Co2NiPtAl4 (Pmm2) by HSE06 -> electronic density of states near the Fermi level (within about 0.2 eV) 0.182 states/eV per atom, spin polarization around the Fermi energy 15.30 %, largest local magnetic moment (spin contribution) 1.314 μ_B
Hg2Ge2TeSe (P21/m) by PBEsol -> calculated bandgap 0.0 eV